Simulation summary

| Formula | Case | Functional | Remark | Result |
|---|---|---|---|---|
| reaction Ir(EtCp)(CO)2* → Ir(EtCp)(CO)* + CO* on Ir(111) | - | r2SCAN+rVV10//rev-vdW-DF2 | the same calculation in rev-vdW-DF2 missed its lab check; an adsorbate's ring lies on the surface, and has nearly left its metal | activation barrier from the adsorbed reactant 0.17 eV |
| reaction Ru(cymene)(tmm)* → Ru(cymene)* + tmm* on Ru(0001) precovered with 3.8 NH per nm² | 1.59 nm² cell, cymene: p-cymene, tmm: trimethylenemethane | optB88-vdW//rev-vdW-DF2 | the same calculation in rev-vdW-DF2 missed its lab check on clean surfaces' barriers; the path may rise further; only an estimate, as no saddle converged | activation barrier from the adsorbed reactant 1.29 eV; energy of the transition state relative to the gas-phase reactant 0.34 eV |
| the reaction RhCp(CO)2* → Rh(CO)2* + (Cp)* on Rh(100) | - | RPBE//rev-vdW-DF2 | an adsorbate's ring lies on the surface, and has nearly left its metal | activation barrier from the adsorbed reactant 0.03 eV |
| the reaction MoOCl4* → MoCl4* + O* on Mo(321) precovered with 7.2 Cl per nm² | 1.11 nm² cell | r2SCAN+rVV10//rev-vdW-DF2 | the same calculation in rev-vdW-DF2 missed its lab check on clean surfaces' barriers; an adsorbed state may be short-lived; it may split as it lands; the layer rearranges into a higher form than its reference, and a lower one may exist; further bonds break past the saddle | activation barrier from the adsorbed reactant 0.00 eV |